Computed values

r2SCAN+U run on rhodonite (manganese metasilicate) finished: E_f = -2.7 eV per atom; vs measured: formation enthalpy = -1321.6 kJ/mol, or -2.7395 eV/atom (rhodonite, 298.15 K)
r2SCAN with HSE06 band edges run on SrSiN2 (P21/c), substitutional lithium on the strontium site (Li_Sr), at the chemical potential limit most favorable to the defect (remark: further charges may be stable) finished: formation energy for EF in the middle of the band gap = 0.93 eV
r²SCAN run on (100)-oriented MgPd4Cu3 surface (P4/mmm), terminated by Pd2Cu2 over MgPd2Cu finished: E_vac − EF = 4.9 eV
r2SCAN with HSE06 band edges run on delafossite LaCuO2 (R-3m), substitutional magnesium on the lanthanum site (Mg_La), at the chemical potential limit most favorable to the defect (remark: further charges may be stable) finished: formation energy E_f of the defect with charge 0 for a Fermi level at the top of the valence band = 2.46 eV, formation energy E_f of the defect with charge -1 for a Fermi level at the top of the valence band = 3.38 eV
HSE06 run on (100)-oriented Y3Si2O8Cl surface (Pnma), terminated by YO2 over 2 O, from the bulk band edges finished: VBM depth below vacuum = 7.6 eV
r²SCAN run on (101)-oriented tetragonal bilayer strontium ruthenate surface, terminated by a half layer of Sr over O, Sr and O finished: surface energy γ = 1.1 J/m²
r²SCAN run on (110)-oriented Cu2CdSiTeSe3 surface (Cm), terminated by a half layer of Te over Cu, from the bulk band edges finished: electron affinity χ = 4.7 eV
r2SCAN with HSE06 band edges run on rutile (titania), substitutional rhodium on the titanium site (Rh_Ti) (remark: further charges may be stable) finished: (+1/0) defect level above the top of the valence band = 1.05 eV, (+1/0) defect level below the bottom of the conduction band = 2.33 eV, (0/-1) defect level above the top of the valence band = 1.32 eV, (0/-1) defect level below the bottom of the conduction band = 2.06 eV, (-1/-2) defect level above the top of the valence band = 2.89 eV, (-1/-2) defect level below the bottom of the conduction band = 0.49 eV
r²SCAN run on θ-aluminum oxide, pair made of substitutional magnesium on the aluminum site and substitutional silicon on the aluminum site (Mg_Al–Si_Al) finished: (+1/0) defect level above the top of the valence band = -0.47 eV, (0/-2) defect level above the top of the valence band = 5.71 eV
r²SCAN run on Mg2C (Fm-3m) finished: E_hull = 161 meV/atom, cohesive energy (E_coh) = 3.52 eV per atom, ρ = 2.53 g/cm^3; vs measured: density = 2.503 g/cm³ (cubic)
r2SCAN+rVV10 run on GexSn1−xTe (x = 0.756) (Fm-3m), configurationally random alloy (remark: The cell didn't keep the structure that is given, since the atoms of one kind of site moved 0.16 Å together, so its values are those of a distorted form) finished: alloy formation energy relative to the end members = -4.0 meV/atom, alloy interaction parameter = -0.043 eV per shared site, ρ = 6.17 g/cm^3, V/V_Vegard − 1 = 3.6 %
r2SCAN+U run on calcium ferrate(IV) (Pnma), interchange of one Ca atom and one Fe atom, charge: 0 finished: close anti-site pair energy = 2.94 eV
r²SCAN run on MgxZn1−xSiAs2 (x = 0.1) (I-42d), configurationally random alloy finished: alloy formation energy relative to the end members = 3.2 meV/atom, alloy interaction parameter = 0.144 eV per shared site, ρ = 4.59 g/cm^3, V/V_Vegard − 1 = 0.0 %
r2SCAN with HSE06 band edges run on ordered Cd0.25Zn0.75Se (P-43m), selenium interstitial (Se_i), at the chemical potential limit most favorable to the defect finished: formation energy for EF in the middle of the band gap = 2.03 eV
r2SCAN with HSE06 band edges run on M'-lutetium tantalate (P2/c), substitutional fluorine on the oxygen site (F_O), 4g position, fractional coordinates 0.25, 0.08, 0.59, growth environment where the defect forms most readily finished: formation energy for EF in the middle of the band gap = -0.69 eV
HSE06 run on monoclinic zirconium dioxide, substitutional magnesium on the zirconium site (Mg_Zr) (remark: shallow levels aren't counted) finished: lowest stable net charge = -2 e